Task: estimate the HISS result for In on Hf's site near the interface of amorphous HfO2 on amorphous In3GaZn2O8 (1.2 Å into the amorphous HfO2 from interface 1, at a site bonded to 6 O) (remark: one site in one model; shallow levels aren't counted).
Answer: stable charge state at the a-In$_{3}$GaZn$_{2}$O$_{8}$ VBM 0.00 e and stable defect charge for the Fermi level at the bottom of the conduction band of amorphous In$_{3}$GaZn$_{2}$O$_{8}$ -1 e

Task: estimate the PBEsol result for the band of the O-H stretch of weakly hydrogen-bonded OH bonded to Si (the higher in wavenumber of 2 such; one mode per cell) at the reacting site after the step O-SiMe3* + MoO2Cl2 → O-MoO2Cl* + SiMe3Cl (earlier: SiMe3(NMe2) binds at O-H and loses NMe2 as HNMe2) on Q³ α-cristobalite SiO$_{2}$(101) surface (4.9 SiOH nm⁻²) (1.6 nm² supercell) (remark: not checked against measurements; the product may have lower forms).
Answer: infrared intensity per cell for polarization perpendicular to the surface 0.7 km/mol

Task: estimate the HSE06 on r2SCAN geometries result for an In atom (neighbours O at 2.03, 2.13, 2.14, 2.17 and 2.23 Å; nearest metal Ga at 3.10 Å; 4.31 Å from the defect) at an O vacancy with one H 3.2 Å away (charge 0; as H on metal; the missing O was bonded to 2 Ga and 1 Zn; the metals nearest to the vacant site are Ga at 1.8 Å, In at 1.9 Å, Zn at 1.9 Å, Ga at 3.2 Å and Ga at 3.3 Å) in amorphous 2:1:1 indium-gallium-zinc oxide (remark: not checked against measurements; a learned potential made the glass; this method's Ga and In couplings were 30 to 70% too small in two measured radicals; the isotropic part lacks core polarization; this form is never the stable one in HSE06).
Answer: isotropic hyperfine constant A$_{iso}$ of ¹¹⁵In 53.8 MHz, principal value of A(¹¹⁵In) with the smallest magnitude 52.3 MHz, second-strongest principal hyperfine coupling to the indium-115 nucleus 52.7 MHz and ¹¹⁵In HFCC (largest-magnitude principal component) 56.4 MHz

Q: What does LAK on r2SCAN geometries give for an O atom (bonded to 3 In and 1 Zn; 1.73 Å from the defect) at interstitial H (charge -1; as a hydroxyl; nearest metals In at 2.5 Å, In at 2.5 Å, Zn at 2.5 Å, In at 2.6 Å and In at 2.7 Å) in amorphous 5:1:3 indium-gallium-zinc oxide (remark: such values missed their lab check; a learned potential made the glass; it may ionize in a larger cell; metals trap two of the electrons, and in HSE06 such forms are almost never as stable as charge +1; includes a lasting rearrangement of the glass)?
A: The ¹⁷O quadrupolar coupling constant C_Q is 3.05 MHz.

Q: What does HISS give for substitutional Al on an Ga site with added F near the amorphous HfO$_{2}$/amorphous InGaZnO$_{4}$ interface (2.9 Å into the a-InGaZnO$_{4}$ from interface 1) (remark: one site in one model; not checked against measurements)?
A: The reaction energy for defect passivation using F$_{2}$ molecules as source or sink of atoms, Fermi level at the middle of the amorphous InGaZnO$_{4}$ band gap (exothermic negative) is -2.00 eV and the ΔE$_{pass}$ for HF → passivated defect + 1/2 H$_{2}$, E$_{F}$ at midgap of a-InGaZnO$_{4}$ (negative = exothermic) is 1.04 eV.

Task: estimate the harmonic transition-state theory on r2SCAN+rVV10//rev-vdW-DF2 result for the surface dissociation step SiHF$_{2}$* + * → SiHF* + F* on Si/Ti-terminated Ti$_{5}$Si$_{3}$(0001) (remark: the same calculation in rev-vdW-DF2 missed its lab check on barriers; run without spin, with rev-vdW-DF2's change with spin added; the program warned about an electronic state; the barrier may be too low, as DFT didn't follow the whole path).
Answer: base-10 logarithm of the forward reaction rate constant in s⁻¹ at 200 °C 7.6, base-10 logarithm of the forward reaction rate constant in s⁻¹ at 300 °C 8.6, base-10 logarithm of the forward reaction rate constant in s⁻¹ at 400 °C 9.2 and log10 k$_{b}$ (s⁻¹ per site, unit coverages) at 300 °C 1.6

Q: What does TASK give for an O vacancy with added H near the interface of Hf$_{0.5}$Zr$_{0.5}$O$_{2}$/SiO$_{2}$ on Si(001) (0.1 Å on the Hf$_{0.5}$Zr$_{0.5}$O$_{2}$ side of interface 2, the first interface of SiO$_{2}$ with Hf$_{0.5}$Zr$_{0.5}$O$_{2}$) (remark: one site in one model; the passivant doesn't stay bonded at the defect; includes a wider rearrangement of the stack; its depth differs with its charge; the same calculation in HSE06 missed its lab check)?
A: The defect level (+3/+1) above E$_{V}$ of silicon is 0.98 eV.

Q: What does HSE06 give for Be on the Ga site adjacent to In on the Ga site (BeGa–InGa) in GaN (gallium mononitride) (charge 0, spin 1/2, about C1 symmetry, nucleus: N with 4 Ga at 1.95 to 1.96 Å, 2.98 Å from the atom with the most spin)?
A: The principal component of A(¹⁴N) with the smallest absolute value is 1.57 MHz, the ¹⁴N HFC principal value A$_{ii}$ (second largest in magnitude) is 1.61 MHz, the largest-magnitude principal value of the ¹⁴N hyperfine tensor is 9.18 MHz and the core contribution to A$_{iso}$(¹⁴N) is -2.43 MHz.